Computed values

Fe$_3$Pd$_5$ (P4/mmm), (110)-oriented surface, 3.8 Å film
functional: PBEsol+SOC
magnetic moment: 1.41 μB per atom

MoCo$_5$ (P$\bar{6}$2m), (10$\bar{1}$0)-oriented surface, 11.3 Å film
functional: HSE06
remark: doubtful: it includes the strain energy of another functional's geometry
surface energy: 1.50 J/m²

Fe$_3$GaAl (R$\bar{3}$m)
functional: r2SCAN
density of states within about 0.4 eV of the Fermi level: 0.518 states/eV per atom
spin polarisation near the Fermi level: -36.54 %
largest spin moment on one atom: 2.247 μB

ScBiGa$_4$Al$_2$N$_8$ (Pm)
functional: BEEF-vdW
median energy of the optical transitions: 5.841 eV

MnAu$_6$Cd$_2$ (C2/m)
functional: SOGGA
remark: not the ground state
density of states within about 0.4 eV of the Fermi level: 0.294 states/eV per atom
spin polarisation near the Fermi level: -3.74 %
largest spin moment on one atom: 3.939 μB

Y2IrPd3Ga4 (P-4m2)
functional: r2SCAN+SOC
density of states within about 0.4 eV of the Fermi level: 0.517 states/eV per atom

Pb2TeSe (Pmma)
functional: HSE06
remark: doubtful: it includes the strain energy of another functional's geometry
energy of mixing from PbTe and PbSe in the Cmcm structure: 30.14 meV/atom

Ta$_3$Al$_2$C (P4$_1$32), B substitutional on C (B$_\text{C}$), 1 in 4
functional: WC
remark: doubtful: it includes the strain energy of another functional's geometry
substitution energy: 0.59 eV

V$_4$AlC$_2$P (P$\bar{6}$m2), N substitutional on C (N$_\text{C}$), 1 in 8
functional: SCAN+rVV10
density of states within about 0.4 eV of the Fermi level: 0.511 states/eV per atom

Y$_3$Ir$_2$NiAl$_3$ (P$\bar{6}$2m), (10$\bar{1}$0)-oriented surface, 12.0 Å film
functional: r2SCAN
calculated band gap: 0.00 eV

ZrIr$_2$In (P4/mmm)
functional: r2SCAN+SOC
density of states within about 0.4 eV of the Fermi level: 0.366 states/eV per atom

copper(II) chromate (C2/c), neutral missing Cu atom (v$_\text{Cu}$), 36-atom cell
functional: HSE06
density of states within about 0.4 eV of the Fermi level: 0.172 states/eV per atom